crystal; space group; method; remark; energy of mixing ΔE_mix (reference states: Pb4SSeTe2 and Ge4SSeTe2, both in space group Pmm2) [meV atom⁻¹]
ordered PbGeS0.5Se0.5Te; Pmm2; DFT-PBE; doubtful: the cell and its end members may not have kept one structure; 38.14